## cubic RuCu7 [Fm-3m]
DFT-r2SCAN results
calculated E_g: 0.00 eV

## rhombohedral NpO3 [R-3c]
DFT-r2SCAN results
magnetization M: 0.00 μ_B/atom

## orthorhombic BaNb2Si4O14 [Cmm2]
DFT-r2SCAN results
bulk elastic modulus: 108 GPa

## rhombohedral Fe4CoNi2 [R-3m], (10-17) surface
DFT-r2SCAN results
surface formation energy: 2.25 J m-2

## PbAs2Te4 [C2/c], (11-1) surface
r²SCAN+rVV10 results
surface formation energy: 0.26 J m-2

## tetragonal BaRuIrB2 [I-4m2]
Meep, on r²SCAN results
wire-grid PER at 248 nm: 33.2 dB
optical transmission through the wire-grid polarizer (WGP) at 248 nm: 44 %

## In2Se5 [C2]
at 0 K, r²SCAN+rVV10 results
largest linear electro-optic coefficient at constant strain: 16.19 pm/V
maximum clamped electro-optic figure of merit n³r: 392.5 pm/V
maximum clamped electro-optic figure of merit n³r/ε (ε along the field): 22.99 pm/V

## hexagonal Sm3Ni6Sb5 [P-6]
DFT-r2SCAN results
formation energy per atom: -0.67 eV per atom

## TaNb5Sn2 [P4/mmm]
DFT-r2SCAN results
calculated E_g: 0.00 eV

## trigonal In3S4 [P3m1]
DFT-PBEsol results
mass density: 4.94 g/cm³
energy relative to competing phases: 16 meV atom⁻¹
Fermi-level density of states: 0.20 per eV per atom

## orthorhombic NaZnSb [Pbca], (001) surface
DFT-r2SCAN results
surface formation energy: 0.37 J m-2

## tetragonal In2SiSe [I-42d], start: r²SCAN, carriers: electrons
G₀W₀@r²SCAN, with spin-orbit coupling where it matters, at 300 K results
electron DOS effective mass (G0W0): 0.07 m_0

## HgNiMn2O6 [C2/m]
r²SCAN+U results
cell volume per atom: 12.9 A^3/atom

## rhombohedral NaCuMo2N4 [R-3m]
r²SCAN+rVV10 results
remark: the magnetic order is undecided
magnetization M: 0.04 μ_B/atom

## monoclinic Mn5Ti3Ge2O20 [P2/m]
r²SCAN+U results
rigidity modulus: 130 GPa
modulus of elasticity in tension: 331 GPa

## rhombohedral TlW3Re3Se8 [R3]
DFT-HSE06 results
cell volume per atom: 21.7 A^3/atom